At the DD-PBE0 on HSE06 geometries level, a native oxygen interstitial next to chlorine replacing oxygen in alpha-alumina (charge 0, spin 1/2, about C1 symmetry, nucleus: Al with 4 O at 1.77 to 1.85 Å and 1 Cl at 2.28 Å, 2.93 Å from the atom with the most spin) (remark: this charge is never the stable one; the isotropic part lacks core polarization) shows a ²⁷Al isotropic hyperfine coupling constant of -15.9 MHz and a ²⁷Al dipolar hyperfine coupling b (A∥ = a_iso + 2b) of 0.88 MHz.
At the DD-PBE0 on HSE06 geometries level, magnesium replacing aluminum next to germanium replacing aluminum in wurtzite aluminum nitride (charge +1, spin 1/2, about Cs symmetry, nucleus: Al with 4 N at 1.89 Å, 2.86 Å from the atom with the most spin) (remark: the isotropic part lacks core polarization) shows a ²⁷Al isotropic hyperfine coupling constant of 9.27 MHz and a ²⁷Al dipolar hyperfine coupling b (A∥ = a_iso + 2b) of 0.43 MHz.